{"formula": "trigonal Al2As3B", "sg": "P3m1", "case": "silicon incorporated on the arsenic sublattice (next to 1 B), 1 out of 12", "xc": "PET-MAD-S 1.6 (machine-learned potential)", "substitutional energy [eV]": 1.82}
{"formula": "trigonal Si7Sn", "sg": "P3m1", "case": "phosphorus incorporated on the silicon sublattice (site 1 of 7), 1 out of 28", "xc": "r2SCAN", "substitutional energy [eV]": 0.27}
{"formula": "In4P3As", "sg": "P1", "case": "Sn substituting for In (site 1 of 4), 1 in 16", "xc": "LDA", "remark": "doubtful: it includes the strain energy of another functional's geometry", "substitutional energy [eV]": 0.97}
{"formula": "thortveitite-type Cd2As2O7", "sg": "C2/m", "case": "Cl substituting for O (site 2 of 3), 1 in 21", "xc": "PW91", "substitutional energy [eV]": 1.05}
{"formula": "monoclinic GePd2Pt2Si", "sg": "Cm", "case": "antimony incorporated on the silicon sublattice (next to 4 Pd and 4 Pt), 1 out of 6", "xc": "r2SCAN", "remark": "doubtful: it includes the strain energy of another functional's geometry", "substitutional energy [eV]": 1.56}
{"formula": "trigonal S4SnZr", "sg": "P-3m1", "case": "chlorine incorporated on the sulfur sublattice (site 2 of 4), 1 out of 24", "xc": "PBE+D3(BJ)", "substitutional energy [eV]": -0.13}
{"formula": "monoclinic MoSi6TiZr", "sg": "P2", "case": "sodium incorporated on the zirconium sublattice, 1 out of 4", "xc": "MACE-MPA-0 (machine-learned potential)", "substitutional energy [eV]": 3.60}
{"formula": "hexagonal Na3P", "case": "silicon incorporated on the phosphorus sublattice, 1 out of 6", "xc": "PBEsol", "substitutional energy [eV]": 2.28}
{"formula": "hexagonal Si3Ti3V2", "sg": "P6_3/mcm", "case": "manganese incorporated on the vanadium sublattice, 1 out of 8", "xc": "PET-OMat-S (machine-learned potential)", "substitutional energy [eV]": 0.26}
{"formula": "osbornite (NTi)", "case": "tin incorporated on the titanium sublattice, 1 out of 16", "xc": "MACE-MPA-0 (machine-learned potential)", "substitutional energy [eV]": 6.27}
{"formula": "rhombohedral BGaP2", "sg": "R3m", "case": "silicon incorporated on the gallium sublattice, +1% (0001) biaxial strain ({111} of the parent cubic lattice), 1 out of 7 replaced", "xc": "optB88-vdW", "remark": "doubtful: it includes the strain energy of another functional's geometry", "substitutional energy [eV]": 0.71}
{"formula": "triclinic Mg5O8Zn3", "sg": "P-1", "case": "gallium incorporated on the zinc sublattice (site 2 of 2), 1 out of 6", "xc": "MACE-MPA-0 (machine-learned potential)", "substitutional energy [eV]": 0.72}
{"formula": "NbS4W", "case": "tantalum incorporated on the niobium sublattice in a sheet, 1 out of 6", "xc": "PBE", "remark": "doubtful: it includes the strain energy of another functional's geometry", "substitutional energy [eV]": 0.08}
{"formula": "Cd2Zn2SiGeS8", "sg": "C2/m", "case": "Sb substituting for Ge, 1 in 4", "xc": "PBEsol", "remark": "doubtful: it includes the strain energy of another functional's geometry", "substitutional energy [eV]": 0.28}
{"formula": "CdI2-type HfS2", "case": "lutetium incorporated on the hafnium sublattice, 1-in-9 doping, with +3% equibiaxial strain parallel to (0001)", "xc": "PBE+D3(BJ)", "substitutional energy [eV]": 0.24}
{"formula": "hexagonal Li3P", "sg": "P6_3/mmc", "case": "arsenic incorporated on the phosphorus sublattice, 1-in-18 doping, with +2% equibiaxial strain parallel to (0001)", "xc": "LDA", "remark": "doubtful: it includes the strain energy of another functional's geometry", "substitutional energy [eV]": -0.08}